ordered Mg<sub>0.75</sub>Zn<sub>0.25</sub>S (P-6m2), (11-20) surface plane, t<sub>film</sub> = 8.4 Å; MACE-MPA-0 (machine-learned potential); surface energy: 0.52 J/m2
β-tritin tetranitride, (0001) surface plane, t<sub>film</sub> = 6.9 Å; PBEsol; surface energy: 1.38 J/m2
PdSe2 (Pa-3), (110) surface, 9.0 Å film; PBE (remark: doubtful: it includes the strain energy of another functional's geometry); surface energy: 0.46 J/m2
ZnSiO<sub>3</sub> (zinc metasilicate) (C2/m), (1 0 0) surface plane, t<sub>film</sub> = 11.8 Å; MACE-MPA-0 (machine-learned potential); surface energy: 1.46 J/m2
TlSe-type thallium indium sulfide, (1 0 0) surface plane, t<sub>film</sub> = 15.5 Å; PBEsol; surface energy: 0.20 J/m2
L12 Ni<sub>3</sub>Fe (Pm-3m), (1 1 1) surface plane, t<sub>film</sub> = 8.1 Å; PET-OMat-S (machine-learned potential); surface energy: 2.09 J/m2
RhCo (R-3m), (11-20) surface plane, t<sub>film</sub> = 7.8 Å; PBE (remark: doubtful: it includes the strain energy of another functional's geometry); surface energy: 2.43 J/m2
LaCuOTe (P4/nmm), (100) surface, 6.3 Å film; PBE; surface energy: 0.55 J/m2